Task: estimate the r2SCAN+rVV10 result for Zr2SSe3 (space group P-1).
Answer: minimum optical phonon frequency ω_min at the Γ point (imaginary modes negative) 59.63 cm⁻¹

Task: estimate the LDA result for MnCrAl intermetallic (space group P4/nmm).
Answer: ΔH_f -0.2 eV atom⁻¹

Task: estimate the RS-DDH result for zinc-blende CdTe (space group F-43m).
Answer: calculated smallest valence-to-conduction band gap at the same k-point 1.305 eV
As measured, it has a band gap of 1.5 eV (zinc blende).

Q: What does HISS give for Ti3Pt4 intermetallic (space group I4/mmm)?
A: The density of states within about 0.2 eV of the Fermi energy is 0.400 states/eV per atom.

Task: estimate the HSE06 result for lanthanum gold oxide (La2AuO2) (space group I4/mmm) (remark: doubtful: it includes the strain energy of another functional's geometry).
Answer: ΔH_f -2.6 eV atom⁻¹

Task: estimate the HSE06 result for LaHfNi intermetallic (space group P4/nmm).
Answer: ΔH_f -0.3 eV atom⁻¹

Task: estimate the HSE06 result for Nb3VCN2 (space group Immm).
Answer: volume 11 Å^3/atom

Task: estimate the LDA result for magnesium zinc telluride (MgZnTe2) (space group P-4m2) (+0.5% biaxial strain in the (100) plane).
Answer: calculated smallest valence-to-conduction band gap at the same k-point 1.518 eV

Task: estimate the PET-OMAD-S (machine-learned potential) result for In3BN2P2 (space group P-4m2) (+1.5% biaxial strain in the (001) plane).
Answer: minimum optical phonon frequency ω_min at the Γ point (imaginary modes negative) 74.94 cm⁻¹

Task: estimate the PBEsol result for Cu2ZnSiTe4 (space group I-4).
Answer: calculated smallest valence-to-conduction band gap at the same k-point 0.516 eV
Experimentally, Cu2ZnSiTe4 (tetragonal, I-42m) has a band gap of 1.47 eV.

Task: estimate the HSEsol result for cobalt nickel silicide (Co3NiSi4) (space group R3).
Answer: density of states within about 0.2 eV of the Fermi energy 0.277 states/eV per atom

Task: estimate the PBEsol result for palladium silver bromide (PdAg2Br6) (space group P-31m) (remark: without LO-TO splitting).
Answer: highest Γ-point phonon frequency 211 cm⁻¹